Calculated properties

reaction Co(iPr-amd)2* → Co(iPr-amd)* + iPr-amd* on Si-terminated CoSi2(111), iPr-amd: N,N'-diisopropylacetamidinate by optB88-vdW//rev-vdW-DF2 (remark: the same calculation in rev-vdW-DF2 missed its lab check) -> energy barrier for the surface reaction from the adsorbed initial state 0.43 eV, apparent activation energy relative to the gas-phase reactant -2.42 eV
the reaction SiHF3* → SiHF2* + F* on Si-terminated HfSi(210) (axes b < c < a) by optB88-vdW//rev-vdW-DF2 (remark: the same calculation in rev-vdW-DF2 missed its lab check) -> energy barrier for the surface reaction from the adsorbed initial state 0.19 eV, apparent activation energy relative to the gas-phase reactant -0.84 eV
dissociation of adsorbed HI into adsorbed H and I on Si-terminated ZrSi2(021), lattice axes ordered c < a < b by RPBE//rev-vdW-DF2 (remark: the saddle is mainly another motion than the bond's breaking) -> energy barrier for the surface reaction from the adsorbed initial state 0.21 eV, apparent activation energy relative to the gas-phase reactant 0.23 eV
reaction Rh(hfac)(CO)2* → Rh(CF3C(O)CC(CF3)O)(CO)2* + H* on Rh(111) precovered with 0.6 hfac per nm², 1.57 nm² cell, hfac: hexafluoroacetylacetonate by r2SCAN+rVV10//rev-vdW-DF2 (remark: the same calculation in rev-vdW-DF2 missed its lab check on clean surfaces' barriers; the slab's lower magnetic state isn't used) -> energy barrier for the surface reaction from the adsorbed initial state 1.42 eV, apparent activation energy relative to the gas-phase reactant -2.71 eV, TS energy shift, covered minus clean surface, gas-referenced 0.06 eV
SiHBr2* dissociation to SiBr2* + H* at the (110) surface of tungsten by rev-vdW-DF2 (remark: this method missed its lab check; a reactant or product has no intact minimum; further bonds break past the saddle) -> energy barrier for the surface reaction from the adsorbed initial state 0.12 eV
the reaction MoO2I2* → MoO2I* + I* on Mo(321) precovered with 10.8 O per nm², 1.11 nm² cell by r2SCAN+rVV10//rev-vdW-DF2 (remark: the same calculation in rev-vdW-DF2 missed its lab check on clean surfaces' barriers; the layer rearranges into a higher form than its reference, and a lower one may exist; it may split as it lands) -> energy barrier for the surface reaction from the adsorbed initial state 0.49 eV
cleavage of hydrogen from surface-bound CH2CHCH, with CHCHCH and H both staying adsorbed, on Mo5Si3(110) terminated by silicon by rev-vdW-DF2 (remark: this method missed its lab check) -> energy barrier for the surface reaction from the adsorbed initial state 0.89 eV
formation of CH2OH* and H* from CH3OH* on the Ru(10-15) slab with Cp preadsorbed at a surface density of 1.8 nm⁻², 1.69 nm² surface supercell by rev-vdW-DF2 (remark: this method missed its lab check on clean surfaces' barriers; the barrier may be too high, as the path starts above the reactants' lowest state) -> energy barrier for the surface reaction from the adsorbed initial state 0.68 eV, activation energy of the reverse reaction from the separately adsorbed products 0.97 eV